Computed values

Ni$_{2}$CoMo$_{2}$Si$_{4}$ (space group P3m1, #156)
functional: PET-OMat-S (machine-learned potential)
remark: without LO-TO splitting
top zone-centre optical mode: 370 cm-1

Ru$_{3}$Mn$_{8}$Nb (space group P3m1, #156)
functional: r2SCAN
volume: 11.8 Å3/atom

SnCdTe$_{2}$ (space group P4/mmm, #123)
functional: r2SCAN
D(E) averaged from about 0.2 eV below to about 0.2 eV above E$_{F}$: 0.183 states/eV per atom
average electron speed at the Fermi level: 7.260 10⁵ m/s
G$_{VRH}$: 24.70 GPa
Young's modulus (Voigt–Reuss–Hill average): 63.36 GPa
elastic stiffness coefficient c$_{11}$: 80.36 GPa
elastic stiffness coefficient c$_{12}$: 43.99 GPa

SrBi2O4 (space group C2/m)
functional: BLYP+D3
directionally averaged hole effective mass (harmonic mean): 2.132 m₀